First-principles data

Q: What does r2SCAN give for interstitial H near the interface of HfO2 on In-terminated InP(001) (0.1 Å into the amorphous HfO2 from interface 2, the lower cation-terminated (001) face of InP against HfO2, bonded to 1 O at charge +1, bonded to 1 O at charge -1, Fermi level at the VBM of InP, against H2 molecules) (remark: one site in one model; includes a wider rearrangement of the stack; the H stays a proton, with its electrons on the stack's own atoms; not checked against measurements)?
A: The ΔH_f (q = -1) is 1.16 eV.

Task: estimate the RPBE//rev-vdW-DF2 result for SiClN(C(CH3)(NCH(CH3)2))(CH(CH3)2)/NiSi2(111) (Si-terminated) (remark: the same calculation in rev-vdW-DF2 missed its lab check).
Answer: formation energy referenced to gas-phase CH4, NH3, SiH4, HCl and H2 8.18 eV

Q: What does RPBE//rev-vdW-DF2 give for Ir(acac)2 adsorbed on Ir(111) (acac: acetylacetonate) (remark: the same calculation in rev-vdW-DF2 missed its lab check)?
A: The E_f (vs. Ir(s), CH4(g), H2O(g), H2(g)) is 14.65 eV.

Task: estimate the rev-vdW-DF2 result for the AlHCl/Mo(110) adsorption system (remark: this method missed its lab check; some starts fell apart, so it may be short-lived).
Answer: E_f relative to Al(s) and HCl(g) -2.82 eV

Task: estimate the HISS result for vacant O site near the boundary between Al2O3 and GaN(0001) (3.2 Å deep in a-Al2O3 on N-face GaN (000-1), interface 2, 3 Al neighbours, Fermi level at the GaN valence-band maximum, chemical potential from the O2 molecule) (remark: one site in one model; not checked against measurements).
Answer: ΔH_f (q = +1) 3.22 eV and ΔH_f (q = 0) 6.92 eV

Q: What does HSE06 (relaxed in HSE06) give for interstitial molecular O2 in amorphous gallium zinc oxide (Ga:Zn = 1:2) (relative to O2 gas with E_F at the conduction band minimum, for a void-adjacent site whose q = 0 configuration is triplet O2 with neither O metal-bound) (remark: a learned potential made the glass; not checked against measurements, and a related check on crystals missed; without dispersion; one site in one model; includes a lasting rearrangement of the glass)?
A: The charged-state formation energy (q = -1) is -0.44 eV and the charged-state formation energy (q = -2) is -0.92 eV.

Q: What does rev-vdW-DF2 give for RuO(chd) adsorbed on Ru(10-15) (chd: 1,3-cyclohexadiene) (remark: this method missed its lab check)?
A: The E_f (vs. Ru(s), CH4(g), H2O(g), H2(g)) is 3.61 eV.

Q: What does HISS give for an O vacancy near the interface of monoclinic HfO2(001) on amorphous SiO2 (1.5 Å into the monoclinic HfO2 from interface 1, at a site bonded to 3 Hf, Fermi level at the VBM of monoclinic HfO2, against O2 molecules) (remark: one site in one model; not checked against measurements)?
A: The ΔH_f (q = +2) is -1.31 eV, the ΔH_f (q = +1) is 2.62 eV, the ΔH_f (q = 0) is 7.22 eV, the ΔH_f (q = -1) is 13.31 eV and the ΔH_f (q = -2) is 20.12 eV.

Q: What does HSE06 (relaxed in HSE06) give for F interstitial in low-density amorphous InGaZnO4 (5.53 g/cm³) (site of a twofold-coordinated fluoride anion at charge -1, F–Ga and F–In distances of 2.01 and 2.26 Å respectively, Fermi energy at the conduction band edge, with respect to ½F2) (remark: a learned potential made the glass; not checked against measurements; one site in one model)?
A: The charged-state formation energy (q = -1) is -3.34 eV.

Q: What does r2SCAN+rVV10//rev-vdW-DF2 give for MoON adsorbed on Mo/N-terminated β-Mo2N(001) (remark: the same calculation in rev-vdW-DF2 missed its lab check)?
A: The E_f (vs. Mo(s), NH3(g), H2O(g), H2(g)) is -0.30 eV.

Q: What does HSE06 give for interstitial O near the interface of amorphous HfO2 on amorphous InGaZnO4 (0.5 Å into the amorphous HfO2 from interface 1, bonded to 1 Hf + 1 O + 1 Zn at charge 0, bonded to 1 Hf + 1 In + 1 Zn at charge -2, Fermi level at the VBM of amorphous InGaZnO4, against O2 molecules) (remark: one site in one model; not checked against measurements)?
A: The ΔH_f (q = 0) is 0.47 eV.

Task: estimate the DD-PBE0 result for interstitial Cl in amorphous In-Ga-O with an In/Ga atomic ratio of 1/1 (site that at charge -1 holds Cl as chloride bridging three In cations at 2.59, 2.60 and 2.78 Å, Fermi energy at the conduction band bottom, half of one Cl2 molecule as reference) (remark: a learned potential made the glass; not checked against measurements; one site in one model).
Answer: charged-state formation energy (q = -1) -1.03 eV

Q: What does HISS give for an O vacancy near the interface of amorphous SiO2 on amorphous InGaZnO4 (6.4 Å into the amorphous InGaZnO4 from interface 1, at a site bonded to 1 Ga + 1 In + 1 Zn, Fermi level at the VBM of amorphous InGaZnO4, against O2 molecules) (remark: one site in one model; not checked against measurements)?
A: The ΔH_f (q = +1) is 1.47 eV and the ΔH_f (q = 0) is 4.19 eV.

Q: What does r2SCAN+rVV10//rev-vdW-DF2 give for Ni(CH3CH(CH3)NCHCHNC(CH3)CH3) adsorbed on Ni/Si-terminated NiSi(111) (remark: the same calculation in rev-vdW-DF2 missed its lab check)?
A: The E_f (vs. Ni(s), CH4(g), NH3(g), H2(g)) is 6.04 eV.

Task: estimate the HSE06 (relaxed in HSE06) result for O_i in a-In-Ga-Zn-O (In:Ga:Zn = 1:4:1) (mean over sites, E_F = E_c, versus ½O2) (remark: a learned potential made the glass; not checked against measurements, and a related check on crystals missed).
Answer: charged-state formation energy (q = 0) 0.90 eV, charged-state formation energy (q = -1) -0.02 eV and charged-state formation energy (q = -2) -1.75 eV

Task: estimate the optB88-vdW//rev-vdW-DF2 result for CH3N(CH2)CCHN(CH2)CH2 on Ni-terminated δ-Ni2Si(100), axes b < a < c (remark: the same calculation in rev-vdW-DF2 missed its lab check).
Answer: formation energy referenced to gas-phase CH4, NH3 and H2 6.88 eV

Task: estimate the RPBE//rev-vdW-DF2 result for CHCCHCHC/ε-TaN(10-11) (N-terminated surface) (remark: the same calculation in rev-vdW-DF2 missed its lab check).
Answer: formation energy referenced to gas-phase CH4 and H2 6.39 eV

Task: estimate the optB88-vdW//rev-vdW-DF2 result for CHC adsorbate on the aluminum-terminated (001) face of θ-CuAl2 (remark: the same calculation in rev-vdW-DF2 missed its lab check; the surface itself rearranges).
Answer: formation energy referenced to gas-phase CH4 and H2 3.11 eV

Task: estimate the r2SCAN result for chlorine substituting for oxygen in amorphous indium gallium zinc oxide (In:Ga:Zn = 3:1:1) (O site, d(In–O) = 2.06, 2.06, 2.17 Å in the defect-free cell, E_F = E_CBM, chemical potentials from ½Cl2 and ½O2) (remark: a learned potential made the glass; not checked against measurements; one site in one model).
Answer: charged-state formation energy (q = +1) 0.80 eV

Task: estimate the r2SCAN+rVV10//rev-vdW-DF2 result for atomic H adsorbed on Rh(111) precovered with 7.0 SiCl per nm² (1.01 nm² cell) (remark: the same calculation in rev-vdW-DF2 missed its lab check on clean surfaces; the slab's lower magnetic state isn't used).
Answer: E_form (ref. H2(g)) -0.65 eV and ΔE_ads relative to the clean surface (positive = weaker adsorption) -0.02 eV

Q: What does HISS give for oxygen vacancy (V_O) close to the interface between amorphous HfO2 and amorphous InGa3Zn2O8 (mixed Hf/Zn coordination (2 Hf, 1 Zn), 0.9 Å inside a-HfO2 from interface 2, E_F at the top of the a-InGa3Zn2O8 valence band, μ set by molecular O2) (remark: one site in one model; not checked against measurements)?
A: The ΔH_f (q = +1) is 1.50 eV.

Task: estimate the r2SCAN result for Cl_i in a-In-Ga-Zn-O (In:Ga:Zn = 4:1:1) (at a site where it rests at charge -1 as a chloride ion, with Cl bonded to Zn at 2.43 Å, In at 2.49 Å, In at 2.70 Å, In at 2.97 Å, Fermi level at the conduction band minimum, against ½Cl2) (remark: a learned potential made the glass; not checked against measurements; one site in one model).
Answer: charged-state formation energy (q = -1) -0.24 eV

Q: What does optB88-vdW//rev-vdW-DF2 give for BO* on Al/Co-terminated CoAl(110) (remark: the same calculation in rev-vdW-DF2 missed its lab check)?
A: The formation energy referenced to gas-phase BH3, H2O and H2 is -2.40 eV.

Q: What does optB88-vdW//rev-vdW-DF2 give for MoH/MoSi2(10-11) (hexagonal phase, Si termination) (remark: the same calculation in rev-vdW-DF2 missed its lab check)?
A: The E_f relative to Mo(s) and H2(g) is 0.80 eV.